Computed values

| Crystal | Space group | Case | Method | Remark | Result |
|---|---|---|---|---|---|
| Be4O3Se | P-43m | - | DFT (LDA) | - | polycrystalline shear modulus in the Voigt-Reuss-Hill approximation 107.8 GPa; E_Hill 265.2 GPa; highest Γ-point phonon frequency of the simulation cell 951.5 cm-1; energy of mixing ΔE_mix (reference states: BeSe and BeO, both in space group F-43m) 430.5 meV/atom; isotropic Poisson ratio (VRH) 0.230; polycrystalline longitudinal sound velocity 8.988 km/s |
| BBr2MgNaO3Zn | R3 | - | DFT (r2SCAN) | - | me* 0.43 m₀ |
| CdHgTe2 | I-42d | - | PET-OMAD-S (machine-learned potential) | - | frequency of the lowest Γ-point optical mode (negative values denote imaginary frequencies) 15.23 cm-1 |
| ClI2Li3 | Imm2 | -1.5% (001) biaxial strain | WC | - | E(ε) − E(0) 0.542 meV/atom; ⟨σ∥⟩ (tension positive) -0.218 GPa |
| MoRhAg | Imm2 | - | hybrid DFT (HSE06) | - | bulk elastic modulus 212 GPa |
| Lu2O6W | I-42m | - | DFT-PBEsol | doubtful | hole eff. mass (directional harmonic avg.) 2.021 m₀ |
| AlGeY | P-62m | - | OFR2 | - | DOS near EF (about ±0.2 eV) 0.334 states/eV per atom |
| CrB-type ScSi | Cmcm | -3% uniaxial strain along [010] | hybrid DFT (HSE06) | - | volume 17.6 Å³/atom |
| FePdPtTa | I-4m2 | -1% (001) biaxial strain | DFT (r2SCAN) | - | cell length a 3.818 Å; unit-cell edge length c 8.041 Å; density ρ 15.25 g/cm3; avg. NN distance rNN 2.700 Å; shortest Fe–X distance (X in the first shell) 2.700 Å; maximum first-shell bond length around iron 2.772 Å |
| Ag2B | Pnnm | - | r2SCAN+SOC | - | DOS near EF (about ±0.2 eV) 0.398 states/eV per atom |
| AuMgZn2 | I-4m2 | - | hybrid DFT (HSE06) | - | theoretical Eg 0.00 eV |
| Al8BaY3 | P3m1 | - | hybrid DFT (HSE06) | - | theoretical Eg 0.00 eV |
| HfInIrRh | I-4m2 | - | DFT-PBEsol | without LO-TO splitting | highest Γ-point phonon frequency 185 cm-1 |
| Ni2AuZn3 | P4/mmm | on the lattice of Ni2AuCu3 | DFT-PBEsol | doubtful | DOS near EF (about ±0.2 eV) 0.416 states/eV per atom |
| CaB2SiO6 | R-3 | +1% biaxial strain in the (11-20) plane | DFT (r2SCAN) | - | unit-cell edge length c 15.47 Å; density ρ 3.226 g/cm3; avg. NN distance rNN 1.519 Å; shortest Si–X distance (X in the first shell) 1.783 Å; maximum first-shell bond length around silicon 1.805 Å; out-of-plane strain ε⊥ for the (11-20) orientation -0.498 % |
| Pd3Au | I4/mmm | -2.25% biaxial strain in the (100) plane | r2SCAN+D3(BJ) | - | volume 15.1 Å³/atom |